DFT results

compound & space group & functional & result \\
\hline
orthorhombic BaAg6Zn6 & No. 71 & r2SCAN & field gradient Vzz (Ba) 4.66 ×10²¹ V/m²; field gradient's asymmetry (Ba) 0.23; quadrupole coupling size (Ba) 26.6 MHz; highest NQR line (Ba) 13.4 MHz \\
Mg5PdAl & P4/mmm & r2SCAN & unscreened plasma energy of free electrons 6.13 eV; least unscreened plasma energy over polarisations 5.72 eV; lowest plasmon 11.77 eV; plasmonic quality −ε1/ε2 at 633 nm 0.88; sunlight absorbed by an opaque piece 24 %; daylight through a 10 nm film 17 % \\
tetragonal Mg2WPt9 & No. 123 & r2SCAN & bulk modulus 230 GPa \\
MgTiPd6 & P4/mmm & r2SCAN & volume 15.0 Å³/atom \\
tetragonal IrAgZn2 & No. 123 & r2SCAN & states at Fermi level with spin-orbit coupling 0.26 per eV per atom \\
rhombohedral Ba2YPoO6 & No. 148 & HSE06 & sizes of the largest moments within atomic spheres (O) 0.14 μB; sizes of the largest moments within atomic spheres (Po) 0.11 μB \\
monoclinic Ba2CaMoO6 & No. 12 & r2SCAN & formation energy -2.95 eV/atom \\
orthorhombic Y3CBi & No. 63 & r2SCAN & nearest neighbours (Y–C) 2.51 Å; nearest neighbours (Y–Bi) 3.24 Å \\
tetragonal EuZn2Si2 & No. 139 & r2SCAN & states at the Fermi level per eV per atom of its element (Eu 5d) 0.20; states at the Fermi level per eV per atom of its element (Eu 4f) 0.23; states at the Fermi level per eV per atom of its element (Zn 3d) 0.009; states at the Fermi level per eV per atom of its element (Si 3p) 0.17 \\
tetragonal Cs2EuI2Cl2 & No. 139 & r2SCAN+rVV10 & field gradient Vzz (Cl) 1.76 ×10²¹ V/m²; field gradient's asymmetry (Cl) 0.62; quadrupole coupling size (Cl) 3.49 MHz; highest NQR line (Cl) 1.85 MHz \\
Ra3Sc2UO9 & P-3m1 & r2SCAN & mean Bader basin volume (Ra) 25.2 Å³; mean Bader basin volume (Sc) 8.6 Å³; mean Bader basin volume (U) 13.7 Å³; mean Bader basin volume (O) 13.9 Å³ \\
orthorhombic ordered Cs0.8Rb0.2Cl & No. 71 & r2SCAN+rVV10 & formation energy -2.29 eV/atom \\
monoclinic Hf5Co4 & No. 12 & r2SCAN & mean Bader charge (Hf) 1.26 e; mean Bader charge (Co) -1.57 e \\
tetragonal ordered Sr0.5Ca0.5F2 & No. 141 & r2SCAN with spin–orbit coupling & valence spin splitting 0.00 meV; valence spin splitting coefficient α 0.00 eV Å; conduction spin splitting 0.00 meV; conduction spin splitting coefficient α 0.00 eV Å \\
trigonal CsCr2Cl6 & No. 162 & r2SCAN+U+rVV10 & site moments (Cr) 3.14 μB \\
tetragonal K2TiCl4F & No. 123 & r2SCAN+U+rVV10 & nearest neighbours (Ti–F) 1.97 Å; nearest neighbours (Ti–Cl) 2.43 Å; nearest neighbours (K–Cl) 3.22 Å \\
monoclinic RhIr2Sn4 & No. 12 & r2SCAN & states at the Fermi level 0.38 per eV per atom \\
monoclinic Mg8Pd2Ag & No. 12 & r2SCAN & states at the Fermi level 0.31 per eV per atom \\
hexagonal Ho5Ru19P12 & No. 189 & r2SCAN & electrons per atom (filled shells, Ho 5d) 2.1; band centre from the Fermi level (filled shells, Ho 5d) -2.90 eV; electrons per atom (filled shells, Ru 4d) 7.4; band centre from the Fermi level (filled shells, Ru 4d) -2.66 eV; electrons per atom (filled shells, P 3p) 3.3; band centre from the Fermi level (filled shells, P 3p) -5.14 eV \\
orthorhombic CrNi5Rh2 & No. 55 & r2SCAN & plasma frequency 4.15 eV; rms Fermi velocity 2.58 ×10⁵ m/s; resistivity times mean free path 8.59 ×10⁻¹⁶ Ω m²; lowest plasma frequency 3.97 eV; highest plasma frequency 4.39 eV; resistivity times mean free path along best axis 7.96 ×10⁻¹⁶ Ω m² \\
rhombohedral Na2CaPbBr6 & No. 146 & r2SCAN shifted to the HSE06 gap with spin–orbit coupling & refractive index at long wavelengths 1.90; electronic permittivity 3.59; refractive index at 589 nm 1.97; birefringence at long wavelengths 0.014; birefringence at 589 nm 0.016; Abbe number 17 \\
hexagonal molybdenum disulfide (MoS2) & No. 194 & HSE06 & calculated band gap 1.75 eV \\
rhombohedral Cs3Bi3USe8 & No. 166 & r2SCAN+rVV10 & energy above hull 4 meV/atom; cohesive energy 3.56 eV/atom; density 5.95 g/cm³; formation energy with spin-orbit coupling -0.991 eV/atom \\
GdLuHg2 & P4/mmm & r2SCAN & sizes of spin moments (with spin-orbit coupling, Gd) 7.33 μB \\
triclinic C22H27CoO6Ti & No. 1 & r2SCAN+rVV10 & energy above hull 217 meV/atom; cohesive energy 4.85 eV/atom; density 1.53 g/cm³ \\
rhombohedral ordered ZnSe0.75S0.25 & No. 160 & r2SCAN & field gradient Vzz (S) -1.64 ×10²¹ V/m²; field gradient's asymmetry (S) 0.00; quadrupole coupling size (S) 2.75 MHz; highest NQR line (S) 1.37 MHz \\
trigonal MgGa2Ge2 & No. 164 & r2SCAN & mean Bader basin volume (Mg) 7.3 Å³; mean Bader basin volume (Ga) 17.9 Å³; mean Bader basin volume (Ge) 28.5 Å³ \\
monoclinic C12H12N2O4 & No. 9 & r2SCAN+rVV10 & nearest neighbours (H–O) 0.98 Å; nearest neighbours (H–N) 1.04 Å; nearest neighbours (C–H) 1.08 Å; nearest neighbours (C–O) 1.22 Å; nearest neighbours (C–C) 1.35 Å; nearest neighbours (C–N) 1.37 Å \\
triclinic Ba2PbOsO6 & No. 2 & HSE06 & calculated band gap 0.57 eV \\
PtSnSe4 & C2/m & r2SCAN+rVV10 & electron effective mass 0.54 m_e \\
orthorhombic Mg6Ga5Ge & No. 65 & r2SCAN & mean Bader basin volume (Mg) 6.7 Å³; mean Bader basin volume (Ga) 29.9 Å³; mean Bader basin volume (Ge) 32.5 Å³ \\
trigonal Ba3PuTi2O9 & No. 164 & r2SCAN & magnetic moment 0.00 μB/atom \\